Calculated properties

[r2SCAN meta-GGA] (102)-oriented stannite-type Cu2CdGeTe4 surface (remark: on (102), next to Ge and Te): activation barrier Ea for dissociative adsorption of H2(g) calculated with the r2SCAN functional = 0.91 eV, transition-state energy ETS for dissociative adsorption of H2 (r²SCAN) = 0.91 eV, r2SCAN final-state (FS) energy of H2 split into neighbouring adsorbates = 0.00 eV